Calculated properties

GGA-PBEsol gives Ga3AlP3Sb (Pmm2) an atomic volume of 22.1 Å³/atom.